Crystal & Symmetry & System & Theory & Result \\
\hline
(11$\bar{2}$0) AlScYN$_3$ surface & P3m1 & 9.5 Å thick & DFT-HSE06 & electron affinity (EA) 1.72 eV \\
In$_2$AuCo & Cmmm & - & DFT-PBE & length of lattice vector a 5.538 Å; lattice parameter b 9.617 Å; length of lattice vector c 9.276 Å; ρ 9.792 g/cc; average distance from each atom to its closest neighbor 2.766 Å; average distance from Co to its 10 nearest neighbors 2.784 Å \\